DFT results

In5AlN6 (indium aluminum nitride) [R3, rhombohedral] by r²SCAN => cell parameter a 6.009 angstrom, lattice parameter c 16.79 angstrom, density 6.502 g/cc, mean distance to the closest neighbouring atom 2.043 angstrom
I1 K2 O6 Y1 [Fm-3m, cubic] by rVV10 => volume 14.4 Å³ per atom